Calculated properties

r2SCAN gives tetragonal FeIr8 [I4/mmm, tetragonal] a mass density of 20.98 g/cm³, an E_compound − E_competing phases of 38 meV per atom, an E_coh of 6.88 eV per atom and a DOS at EF of 0.87 per eV per atom. r2SCAN gives cubic Sc2PdAl [Fm-3m, cubic] a mass density of 4.92 g/cm³, an E_compound − E_competing phases of 69 meV per atom, an E_coh of 4.58 eV per atom and a DOS at EF of 0.57 per eV per atom.